At the optB88-vdW//rev-vdW-DF2 level, EtCp(ads) → cyclo[C(CHCH3)CHCHCHCH](ads) + H(ads) on Rh(100) (remark: the same calculation in rev-vdW-DF2 missed its lab check) shows an activation energy from the adsorbed reactant of 0.30 eV. According to RPBE//rev-vdW-DF2, N2H4* decomposition to 2 NH2* on the (111) surface of iridium already carrying 1.9 cyclopentadienyl (Cp) groups per square nanometer (surface cell area 1.61 nm²) (remark: the layer has a lower arrangement that the search missed) has an activation energy from the adsorbed reactant of 0.61 eV. According to optB88-vdW//rev-vdW-DF2, the dissociation of adsorbed NH3 to adsorbed NH2 and H on Ru(10-15) with 1.8 preadsorbed acetylacetonate ligands per nm² (1.69 nm² cell, acac: acetylacetonate) (remark: the same calculation in rev-vdW-DF2 missed its lab check on clean surfaces' barriers) has an activation energy from the adsorbed reactant of 1.21 eV and an activation barrier for the back reaction starting from separately adsorbed products of 1.45 eV.